Ra3P2S8 (P-3m1); r2SCAN+rVV10; hole effective mass mh* in the (001) plane: 0.76 m_e; mh* along c: 14 m_e
Pb2YPaS6 (R3); r2SCAN+rVV10 shifted to the HSE06 gap; n(E ⊥ c) at 589 nm: 2.87; refractive index n in the crystallographic c direction at λ = 589 nm: 2.77
RbKTe2 (P-62m); r2SCAN+rVV10; absolute value of eQV_zz/h at the potassium nucleus: 0.029 MHz; maximum potassium nuclear quadrupole resonance (NQR) frequency: 0.016 MHz
Mg2AsN3 (Cmc21); r²SCAN; me*[001]: 0.27 m_e; electron mass parallel to the b-axis: 0.31 m_e; conduction-band effective mass along a: 0.33 m_e
La2CuZn3Al4 (P-4m2); r²SCAN; electric field gradient Vzz at La: 5.18 ×10²¹ V/m²; quadrupole asymmetry parameter for lanthanum: 0.36; absolute value of eQV_zz/h at the lanthanum nucleus: 25.8 MHz; maximum lanthanum nuclear quadrupole resonance (NQR) frequency: 5.46 MHz; electric field gradient Vzz at Cu: -2.49 ×10²¹ V/m²; quadrupole asymmetry parameter for copper: 0.00
Cs2RbGe2Cl7 (C2/m); HSE; calculated bandgap: 2.57 eV
KNpGeO5 (C2/c); r²SCAN; NN Ge–O separation: 1.76 angstrom; NN Np–O separation: 2.07 angstrom; NN K–O separation: 2.60 angstrom
La4Ge2C (Cmce); r²SCAN; absorption cross section per particle volume (C_abs/V) for a small sphere immersed in water, 400 to 700 nm: 14 μm²/μm³; absorption cross section per particle volume (C_abs/V) for a small sphere immersed in water, 700 to 1350 nm: 5.5 μm²/μm³